Calculated properties

At the LDA level, Ag2PbTe4Zn (I-42m) (under an applied pressure of 4 GPa) (remark: without LO-TO splitting) shows a highest Γ-point phonon frequency of 218 cm^-1.
At the r2SCAN level, LaCoPoO6 (P312) (remark: without LO-TO splitting) shows a highest Γ-point phonon frequency of 657 cm^-1.
According to PBEsol, Al3GdSn (I4mm) (remark: without LO-TO splitting) has a highest Γ-point phonon frequency of 346 cm^-1.
According to PET-OMAD-S+D3(BJ) (machine-learned potential), AsNa3S4 (Pmn2_1) (remark: without LO-TO splitting) has a highest Γ-point phonon frequency of 425 cm^-1.
According to PET-OMAD-S (machine-learned potential), HfSiTa (Fmmm) (remark: without LO-TO splitting) has a highest Γ-point phonon frequency of 376 cm^-1.
At the PET-MAD-S 1.6 (machine-learned potential) level, As2GaIn3PSb (Cm) (remark: without LO-TO splitting) shows a highest Γ-point phonon frequency of 308 cm^-1.
According to MACE-MPA-0+D3(BJ) (machine-learned potential), Br6LuSb (C2) (remark: without LO-TO splitting) has a highest Γ-point phonon frequency of 190 cm^-1.
At the PET-OMat-S (machine-learned potential) level, MgPt2ScY (I-4m2) (+1.5% (001) biaxial strain) (remark: without LO-TO splitting) shows a highest Γ-point phonon frequency of 322 cm^-1.